DFT results

Ba2InGe2 [P4/mbm]
functional: DFT-r2SCAN
ΔH_f: -0.55 eV atom⁻¹

CuZn2AsO6 [C2/c]
functional: DFT-r2SCAN
ΔH_f: -1.27 eV atom⁻¹

Rb3NaV2Br9 [C2/m]
functional: r²SCAN+U+rVV10
ΔH_f: -1.54 eV atom⁻¹

HfTiCu2 intermetallic [Pmmn, #59]
functional: DFT-r2SCAN
ΔH_f: -0.11 eV atom⁻¹

Ti2Ni2Sb (titanium nickel antimonide) [P4/mbm, #127]
functional: DFT-r2SCAN
ΔH_f: -0.44 eV atom⁻¹

Sr2PtZn3 intermetallic [Fmmm, #69]
functional: DFT-r2SCAN
ΔH_f: -0.49 eV atom⁻¹

Pb5GeBr12 [C2/m, #12]
functional: r²SCAN+rVV10
ΔH_f: -0.93 eV atom⁻¹

Ba5SrPt4 intermetallic [C2/m, #12]
functional: DFT-r2SCAN
ΔH_f: -0.74 eV atom⁻¹

Y3SbS [Pnma]
functional: r²SCAN+rVV10
ΔH_f: -1.50 eV atom⁻¹

CsTl2SbBr6 [R3]
functional: r²SCAN+rVV10
ΔH_f: -1.02 eV atom⁻¹

C8H7BF3K [Pca21]
functional: r²SCAN+rVV10
ΔH_f: -0.73 eV atom⁻¹

Nb2VRu [P4/mmm]
functional: DFT-r2SCAN
ΔH_f: -0.25 eV atom⁻¹

AgCuSc2O4 [P-6m2]
functional: DFT-r2SCAN
ΔH_f: -2.54 eV atom⁻¹

SrMgBiI (strontium magnesium bismuth iodide) [R-3m, #166]
functional: r²SCAN+rVV10
ΔH_f: -1.19 eV atom⁻¹

K3Cm(AsO4)2 [P21/m]
functional: DFT-r2SCAN
ΔH_f: -2.17 eV atom⁻¹

PbO2 (lead dioxide) [I4_1/amd, #141]
functional: DFT-r2SCAN
ΔH_f: -0.89 eV atom⁻¹
lab value: PbO2 (tetragonal, P42/mnm): formation enthalpy -277.4 kJ/mol (298 K)

TaNb3V [C2/m]
functional: DFT-r2SCAN
ΔH_f: 0.02 eV atom⁻¹

La5Al4Br4 [I4/mcm]
functional: r²SCAN+rVV10
ΔH_f: -1.28 eV atom⁻¹

Tl3CeSe3 (thallium cerium selenide) [P2_1/m, #11]
functional: r²SCAN+rVV10
ΔH_f: -1.07 eV atom⁻¹

Sc2MnFeGe2 (scandium manganese iron germanide) [Ibam, #72]
functional: DFT-r2SCAN
ΔH_f: -0.63 eV atom⁻¹

Ag8BiTe6 (silver bismuth telluride) [R-3, #148]
functional: r²SCAN+rVV10
ΔH_f: -0.07 eV atom⁻¹

Zr2Ni3Zn9 intermetallic [C2/c, #15]
functional: DFT-r2SCAN
ΔH_f: -0.28 eV atom⁻¹

Cs2AgBi [Cmcm]
functional: r²SCAN+rVV10
ΔH_f: -0.43 eV atom⁻¹

Ti2TaCo3 intermetallic [P4/mmm, #123]
functional: DFT-r2SCAN
ΔH_f: -0.34 eV atom⁻¹